Calculated properties

| crystal | system | functional | remark | E(pre-reaction complex) − E(surface) − E(gas-phase reactant) [eV] | ΔE from infinitely separated reactants to infinitely separated products [eV] | reaction energy ΔE at the best site sampled, with reactants and products at infinite separation [eV] | net energy change for adsorption plus surface reaction, starting from separated reactants and excluding product desorption [eV] | ΔE for desorption of the volatile product [eV] |
|---|---|---|---|---|---|---|---|---|
| α-cristobalite SiO₂(101) with a single-silanol surface concentration of 4.9 × 10¹⁴ cm⁻² | reaction O-Zr(C5H5)(OH)2* + H2O → O-Zr(OH)3* + CpH (co-reactant's ligand exchange; following O-H* + ZrCp(NMe2)3 → O-Zr(C5H5)(NMe2)2* + HNMe2 and then O-Zr(C5H5)(NMe2)2* + H2O → O-Zr(C5H5)(NMe2)(OH)* + HNMe2 and then O-Zr(C5H5)(NMe2)(OH)* + H2O → O-Zr(C5H5)(OH)2* + HNMe2; the grafted Zr is bonded to one O of the surface), simulation cell of area 1.63 nm² | rev-vdW-DF2//r2SCAN+rVV10 | not checked against measurements | -0.68 | 0.28 | 0.22 | -0.22 | 0.50 |